Stillinger-Weber (force field) gives Cd3Zn2S4Se (R3m) (-1.5% uniaxial strain along [11-20]) a min. optical phonon freq. at Γ (imag. as negative) of 47.05 cm⁻¹.
optB86b-vdW predicts that Hf2ZrTaSi2 (Fmm2) has an enthalpy of formation of -0.70 eV atom⁻¹.
r2SCAN+rVV10 gives Ge2O3 (R-3) a min. optical phonon freq. at Γ (imag. as negative) of 150.5 cm⁻¹.
PBEsol predicts that GaZn$_3$Ba (I4mm) has a bulk modulus B$_0$ of 53 GPa.
PBEsol predicts that AgAlS2 (P-4m2) has an average high-frequency dielectric constant of 6.138, a n$_{avg}$ (long-wavelength limit, mean over directions) of 2.477 and an extraordinary minus ordinary refractive index of 0.134. Experimentally, AgAlS2 (chalcopyrite, I-42d) has a refractive index of 2.3.
PBEsol gives Sc2Zr3Zn2 (R3m) a bulk modulus B$_0$ of 88 GPa.
HSE06 predicts that Ge$_2$C$_3$ (C2/m) has a volume of 10.7 Å³/atom.
DD-r2SCANH gives ordered In$_{0.5}$Ga$_{0.5}$S$_{0.25}$Se$_{0.75}$ (Pm) ((001) biaxial strain, ε = -3%) a theoretical direct gap E$_g$,dir of 2.414 eV.
r2SCAN predicts that SnCd$_2$S$_2$Se (P3m1) has an elastic constant C$_{44}$ of 31.50 GPa, a Poisson's ratio (Voigt–Reuss–Hill average) of 0.317, a longitudinal wave velocity of the polycrystalline aggregate of 4.261 km/s, a v$_t$ (polycrystal) of 2.208 km/s and a Debye temperature Θ$_D$ from the average sound velocity of 260.3 K.
BLYP predicts that GaHfCo$_2$ (P4/mmm) ((001) biaxial strain, ε = -1.5%) has a DOS near E$_F$ (about ±0.2 eV) of 0.546 states/eV per atom and a mean magnitude of the group velocity on the Fermi surface of 3.437 10⁵ m/s.
r2SCAN predicts that ordered PbS$_{0.4}$Se$_{0.4}$Te$_{0.2}$ (R3m) (uniaxial strain ∥ [0001]: +2%) has an E$_{strain}$ of 1.761 meV/atom and a uniaxial stress σ (positive in tension) of 0.988 GPa.
MS-B86bl predicts that GaZn$_3$Mg$_4$ (P4/mmm) (remark: doubtful: it includes the strain energy of another functional's geometry) has an enthalpy of formation of -0.10 eV atom⁻¹.
PET-OMat-S (machine-learned potential) gives SnCu$_5$Sb (P4/mmm) an enthalpy of formation of 0.10 eV atom⁻¹.
r2SCAN predicts that Ag$_2$Cs$_3$Br (P4/mmm) (lattice fixed to that of Cs$_3$Ag$_2$I) has a min. optical phonon freq. at Γ (imag. as negative) of 24.14 cm⁻¹.
MS0 gives Mo$_2$WVSi$_8$ (P4/mmm) a DOS near E$_F$ (about ±0.4 eV) of 0.224 states/eV per atom.
r2SCAN gives Cu$_2$AgPd$_3$ (P4/mmm) a DOS near E$_F$ (about ±0.2 eV) of 0.771 states/eV per atom, a direction-averaged Drude plasma frequency of 5.457 eV, an intraband plasma frequency ω$_p$ (E ∥ ab) of 5.775 eV, a direction-averaged resistivity scaling figure of merit (ρ$_{0λ}$) of 12.43 10⁻¹⁶ Ω m², a product of resistivity and electron mean free path in the ab plane of 10.84 10⁻¹⁶ Ω m² and a ρ$_0$ × λ (∥ c) of 17.59 10⁻¹⁶ Ω m².
M06-SX predicts that ordered Na$_{0.5}$K$_{0.5}$In$_{0.5}$Ga$_{0.5}$F$_3$ (F$\bar{4}$3m) ([001]–[110] shear strain: +4.5%) has a theoretical band-gap energy of 5.33 eV.
PBEsol gives Al$_2$LiAgSe$_4$ (I$\bar{4}$) a bulk modulus B$_0$ of 49 GPa.
PET-OMAD-S (machine-learned potential) gives ZrOs (R-3m) a bulk modulus B$_0$ of 206 GPa.
HSE06 gives Ba$_2$GeO$_4$ (barium orthogermanate) (I4/mmm) a theoretical direct gap E$_g$,dir of 4.563 eV.
mBEEF predicts that IrNbTaHf (F$\bar{4}$3m) has a DOS near E$_F$ (about ±0.2 eV) of 0.776 states/eV per atom and a mean magnitude of the group velocity on the Fermi surface of 3.644 10⁵ m/s.
optPBE-vdW predicts that ordered Cd$_{0.6}$Zn$_{0.4}$Se$_{0.4}$S$_{0.4}$Te$_{0.2}$ (Imm2) has an effective mass of electrons of 0.07 m₀.
LDA gives Cu$_5$TiSb (P4/mmm) a volume of 14.3 Å³/atom.
HSE12 gives AlZrSc (I4mm) a min. optical phonon freq. at Γ (imag. as negative) of 195.7 cm⁻¹.
SevenNet-l3i5 (machine-learned potential) predicts that TaNbTiC$_3$ (Imm2) has a Hill-averaged shear modulus G$_H$ of 178.9 GPa, an aggregate Young's modulus Y (VRH) of 447.4 GPa, a Poisson's ratio (Voigt–Reuss–Hill average) of 0.251, a longitudinal wave velocity of the polycrystalline aggregate of 7.716 km/s, a v$_t$ (polycrystal) of 4.452 km/s and a Debye temperature Θ$_D$ from the average sound velocity of 662.3 K.
PBEsol gives InTi$_2$B$_2$ (Cmmm) a DOS near E$_F$ (about ±0.2 eV) of 0.385 states/eV per atom, a direction-averaged Drude plasma frequency of 3.630 eV and a direction-averaged resistivity scaling figure of merit (ρ$_{0λ}$) of 15.55 10⁻¹⁶ Ω m².
r2SCAN+rVV10 predicts that ordered Mg$_{2.5}$Cd$_{0.5}$Pt$_2$Au (I4/mmm) (pressure: 5 GPa) has a volume of 15.6 Å³/atom.
B1WC gives TlLuSSe (P$\bar{6}$m2) a theoretical direct gap E$_g$,dir of 2.991 eV.
vdW-DF-C09 predicts that ScKPo$_2$ (P6$_3$/mmc) has a volume of 34.0 Å³/atom.
HSE06 gives AlW$_2$Si$_3$ (P4mm) (remark: doubtful: it includes the strain energy of another functional's geometry) an enthalpy of formation of -0.31 eV atom⁻¹.
EAM (force field) gives ordered Zr$_{0.5}$Ti$_{1.5}$Pd (Amm2) a v$_t$ (polycrystal) of 1.968 km/s and a Debye temperature Θ$_D$ from the average sound velocity of 253.7 K.
PBEsol predicts that 211 MAX phase vanadium aluminum carbide ((11$\bar{2}$0) biaxial strain, ε = -1%) has a min. optical phonon freq. at Γ (imag. as negative) of 113.9 cm⁻¹.